Computed values

formula, system, theory, remark, length of the shortest silicon–oxygen bond [Å], maximum Si–O bond length [Å]
amorphous SiO2 with 4.1 Si-CH3 per nm², "surface Si atom (bonded to 4 O; 2.2 Å below the adsorbate-free surface's top heavy atom) beside reacted acetylacetone (enol) (turned into C6H11O2 (with CH3 from the slab, on Si)), coverage 0.69 per nm²", r2SCAN+rVV10, "one small patch, and a learned potential made the glass; other products may be lower", 1.60, 1.64